First-principles data

Within HSE06@PBE, orthorhombic GaAl3PSbAs2 [#38] is found to have a calculated widest gap in the density of states around EF of 1.266 eV and a calculated gap between the highest occupied and lowest unoccupied levels of 1.266 eV.

Nitrogen replacing oxygen in rutile germania [#136] (sublattice concentration 1/16) was studied in PBEsol (remark: doubtful), where its largest on-site spin moment equals 0.601 Bohr magnetons.

The (100) surface of Cu2GaBSe4 [I-4] (5.3 Å film) was studied in LDA, where its calculated band gap equals 0.54 eV.

Copper replacing cobalt in trigonal cobalt nickel silicide CoNi2Si6 [#164] (sublattice concentration 1/4) was studied in PBE, where its unit-cell parameter a equals 3.823 Å, its lattice parameter c equals 9.457 Å, its mean dopant–neighbour distance over the 8 closest atoms equals 2.394 Å and its relative change in mean atomic volume equals 1.483 %.

Within r2SCAN, a (010)-oriented orthorhombic TiGeO4 surface [#65] (film 6.4 angstroms in thickness) is found to have an E_vac − E_VBM of 8.21 eV.

Within PBEsol, the (10-10) surface of wurtzite SiGe [P63mc] (13.6 Å film, hydrogen-capped) is found to have an electron affinity (EA) of 3.69 eV.

Within WC, lanthanum replacing yttrium in tetragonal yttrium ruthenium silicide YRu2Si2 [#139] (sublattice concentration 1/5) is found to have an electronic density of states near the Fermi level (within about 0.4 eV) of 0.500 states/eV per atom.

a (010)-oriented monoclinic hafnium niobium titanium carbide HfNb2TiC4 surface [#12] (film 6.3 angstroms in thickness) was studied in r2SCAN (remark: doubtful: it includes the strain energy of another functional's geometry), where its specific surface energy equals 3.51 J/m^2.

Within HSE03, As substituting for S in a sheet of Cu2WS4 (6.25% As) (remark: doubtful) is found to have an E_vac − E_VBM of 6.06 eV.

Within LDA, the (100) surface of InScO3 [C2/m] (17.2 Å film) is found to have an E_vac − E_VBM of 6.52 eV.

Within PBEsol, Sc3InAl2N6 [Cm] is found to have a formation energy per atom of -1.36 eV per atom.

Within r2SCAN, N substituting for C (site 2 of 2) in 4H-SiC [P63mc] (1 in 16) (remark: doubtful) is found to have a net μ_spin per cell of 0.184 Bohr magnetons and a largest on-site spin moment of 0.013 Bohr magnetons.

Within r2SCAN, a (010)-oriented FeB-type YPt surface (film 9.0 angstroms in thickness) (remark: doubtful: it includes the strain energy of another functional's geometry) is found to have a specific surface energy of 1.49 J/m^2.

a (0001)-oriented hexagonal intermetallic Cu3Sn surface [#194] (film 6.3 angstroms in thickness) was studied in r2SCAN+SOC (remark: doubtful: the k-mesh, or the interpolation on it, may be too coarse), where its WF equals 4.68 eV.

Within PBE, a (100)-oriented tetragonal lanthanum bismuth aluminum oxide LaBiAl2O6 surface [#121] (film 5.4 angstroms in thickness) is found to have a specific surface energy of 0.87 J/m^2.

The (001) surface of FeTaO4 [P21/c] (10.2 Å film) was studied in r2SCAN (remark: not the ground state), where its net magnetic moment μ equals 0.83 μ_B/atom.

Within r2SCAN, a neutral scandium vacancy (site 2 of 3) in monoclinic scandium indium nitride Sc5In2N7 [#12] (supercell of 42 atoms) (remark: doubtful: the moment doesn't fit the electron count, so bands are partly filled on this k-mesh) is found to have a net μ_spin per cell of 2.444 Bohr magnetons and a largest on-site spin moment of 0.333 Bohr magnetons.

Within PBEsol, the (100) surface of ZrTiO4 [Pmn21] (7.8 Å film) is found to have an E_vac − E_VBM of 7.37 eV.

A neutral copper vacancy in tetragonal calcium copper fluoride CaCuF4 [#140] (supercell of 24 atoms) was studied in revPBE+D3 (remark: doubtful: the moment doesn't fit the electron count, so bands are partly filled on this k-mesh), where its calculated widest gap in the density of states around EF equals 4.958 eV and its calculated gap between the highest occupied and lowest unoccupied levels equals 0.000 eV.

Within PBE+D4, a neutral aluminum vacancy (site 1 of 3) in trigonal Ga3Al3PSb5 [#156] (supercell of 36 atoms) is found to have a calculated widest gap in the density of states around EF of 0.528 eV and a calculated gap between the highest occupied and lowest unoccupied levels of 0.000 eV.

Within PW91, a neutral zinc vacancy (site 4 of 6) in trigonal magnesium zinc oxide MgZn3O4 [#156] (supercell of 48 atoms) (remark: doubtful: the moment doesn't fit the electron count, so bands are partly filled on this k-mesh) is found to have a net μ_spin per cell of 1.748 Bohr magnetons and a largest on-site spin moment of 0.345 Bohr magnetons.

a (010)-oriented orthorhombic Ta2AsP surface [#44] (film 5.1 angstroms in thickness) was studied in PBE+SOC, where its electronic density of states near the Fermi level (within about 0.2 eV) equals 0.793 states/eV per atom.

Li2SnGeN2O2 [Pc] was studied in PBEsol, where its mass per unit volume equals 4.600 g/cm3, its nearest-neighbor distance averaged over all atoms equals 1.866 Å, its unit-cell parameter a equals 5.175 Å, its lattice parameter b equals 6.624 Å, its lattice parameter c equals 5.587 Å and its β (conventional cell) equals 90.08 degrees.

Within r2SCAN+D4, a sheet of GaSe is found to have a directionally averaged hole effective mass (harmonic mean) of 3.173 mₑ.